{"compound": "γ-Ta2Ba4O9", "space_group": "P63/m, No. 176", "system": "Be interstitial", "method": "r2SCAN", "ΔV_rel(Be_i) [Å^3]": -36.3, "M_tot(host cell + one Be atom) − M_tot(host cell) [Bohr magnetons]": 0.00}
{"compound": "Ga12CoY4", "space_group": "Im-3m, No. 229", "system": "Be interstitial", "method": "r2SCAN", "ΔV_rel(Be_i) [Å^3]": 13.4, "M_tot(host cell + one Be atom) − M_tot(host cell) [Bohr magnetons]": 0.00}
{"compound": "MoVC", "space_group": "P3m1, No. 156", "system": "Be interstitial", "method": "r2SCAN", "remark": "with one C atom pushed out of its site", "ΔV_rel(Be_i) [Å^3]": 5.5}
{"compound": "TaRu3", "space_group": "P-6m2", "system": "interstitial Be", "method": "r2SCAN", "ΔV_rel(Be_i) [Å^3]": 14.1, "M_tot(host cell + one Be atom) − M_tot(host cell) [Bohr magnetons]": 0.00}